Q: What does vdW-DF-cx give for InAlO$_{3}$ in R$\bar{3}$c?
A: The calculated direct gap E$_{g}$,dir is 2.000 eV.

Q: What does revPBE give for TiO2(B) in C2/m (+1.6% biaxial strain in the (001) plane)?
A: The calculated direct gap E$_{g}$,dir is 2.794 eV.
Experiment gives unstrained TiO2 (anatase, I41/amd) a smallest direct gap of 3.5 eV.

Task: estimate the GFN1-xTB (tight binding) result for ordered Hf$_{0.25}$Ti$_{0.75}$O$_{2}$ in Cm (biaxially strained by -0.75% in the (001) plane).
Answer: calculated direct gap E$_{g}$,dir 1.980 eV

Q: What does HSE give for ilmenite-type manganese metastannate?
A: The calculated direct gap E$_{g}$,dir is 2.191 eV and the maximum site-projected spin moment is 4.211 Bohr magnetons.